Crystal  Space group  Method  Calculated electronic band gap [eV]  measured
LiFeAs2O7  C2  r²SCAN+U  3.17  -
Cu2GaAlSe4  I-42m  HSE06  1.37  CuAl0.5Ga0.5Se2 (alloy): band gap = 2.21 eV (single crystal, 10 K, from A exciton series, wavelength-modulated reflectivity)